Crystal	Symmetry	Method	Mean nearest-neighbour (NN) distance of antimony for a coordination number of 7 [Å]
Bi$_5$SbWO$_{12}$	P1, no. 1	r²SCAN	2.576